Simulation summary

PET-OMat-S (machine-learned potential) run on K4Na2PAs in P-6m2 finished: elastic stiffness constant C44 = 9.39 GPa, VRH Poisson's ratio = 0.235, polycrystalline longitudinal sound velocity = 3.806 km/s, S-wave velocity of the polycrystalline material = 2.240 km/s, Debye temperature from elastic constants = 231.8 K
PET-MAD-S 1.6 (machine-learned potential) run on MgBeSi2As4 in I-4 finished: elastic stiffness constant C44 = 54.63 GPa, VRH Poisson's ratio = 0.248, polycrystalline longitudinal sound velocity = 5.661 km/s, S-wave velocity of the polycrystalline material = 3.279 km/s, Debye temperature from elastic constants = 391.5 K
rVV10 run on Pd3SeS5 in P3m1 finished: elastic stiffness constant C44 = 23.61 GPa, VRH Poisson's ratio = 0.284
SevenNet-0 (machine-learned potential) run on MoNiAl in P-6m2 finished: elastic stiffness constant C44 = 57.99 GPa, VRH Poisson's ratio = 0.359, polycrystalline longitudinal sound velocity = 6.443 km/s, S-wave velocity of the polycrystalline material = 3.021 km/s, Debye temperature from elastic constants = 422.1 K
PET-OMAD-S (machine-learned potential) run on SrPbTeO6 in P312 finished: elastic stiffness constant C44 = 34.98 GPa, VRH Poisson's ratio = 0.301, polycrystalline longitudinal sound velocity = 4.618 km/s, S-wave velocity of the polycrystalline material = 2.465 km/s, Debye temperature from elastic constants = 328.5 K
PET-OMat-S (machine-learned potential) run on HfTiAsP in P6_3mc finished: elastic stiffness constant C44 = 124.0 GPa, VRH Poisson's ratio = 0.235, polycrystalline longitudinal sound velocity = 5.552 km/s, S-wave velocity of the polycrystalline material = 3.266 km/s, Debye temperature from elastic constants = 414.0 K
PET-OMAD-S (machine-learned potential) run on Cs2MgBr4 in I4/mmm finished: elastic stiffness constant C44 = 3.96 GPa, VRH Poisson's ratio = 0.306, polycrystalline longitudinal sound velocity = 2.594 km/s, S-wave velocity of the polycrystalline material = 1.371 km/s, Debye temperature from elastic constants = 138.7 K
PET-MAD-S 1.6 (machine-learned potential) run on Na2Li2BaP2 in R-3m finished: elastic stiffness constant C44 = 25.83 GPa, VRH Poisson's ratio = 0.177, polycrystalline longitudinal sound velocity = 5.180 km/s, S-wave velocity of the polycrystalline material = 3.244 km/s, Debye temperature from elastic constants = 378.1 K
PET-OMAD-S+D3(BJ) (machine-learned potential) run on ScGaAl2N4 in R3m finished: elastic stiffness constant C44 = 40.65 GPa, VRH Poisson's ratio = 0.328
PET-MAD-S 1.6 (machine-learned potential) run on ScRhCu2 in P4/mmm finished: elastic stiffness constant C44 = 87.81 GPa, VRH Poisson's ratio = 0.291, polycrystalline longitudinal sound velocity = 5.372 km/s, S-wave velocity of the polycrystalline material = 2.918 km/s, Debye temperature from elastic constants = 402.1 K
PET-OMAD-S (machine-learned potential) run on CuAl2AsSe2 in I-4m2 finished: elastic stiffness constant C44 = 38.24 GPa, VRH Poisson's ratio = 0.323, polycrystalline longitudinal sound velocity = 4.909 km/s, S-wave velocity of the polycrystalline material = 2.510 km/s, Debye temperature from elastic constants = 299.8 K
MACE-MPA-0 (machine-learned potential) run on Cs2AgCl in R3m finished: elastic stiffness constant C44 = 5.03 GPa, VRH Poisson's ratio = 0.309, polycrystalline longitudinal sound velocity = 1.927 km/s, S-wave velocity of the polycrystalline material = 1.013 km/s, Debye temperature from elastic constants = 91.55 K